Within r2SCAN on HSE06 geometries, the (Mn_Ga + H_i) complex in wurtzite gallium mononitride (space group P63mc) (charge +1, spin 2, about Cs symmetry, nucleus: Ga with 4 N at 1.91 to 1.99 Å and 1 Mn at 2.72 Å, 2.72 Å from the atom with the most spin, mean of 2 alike) is found to have a quadrupole coupling eQVzz/h of ⁶⁹Ga of -20.1 MHz and a net spin on the atom (in its Voronoi cell) of 0.006 electrons.